WC run on lanthanum scandium phosphide LaScP2 (P4/mmm, tetragonal) (remark: doubtful: it includes the strain energy of another functional's geometry) finished: energy relative to the composition-weighted average of LaP and ScP in their Fm-3m forms = 188.9 meV atom⁻¹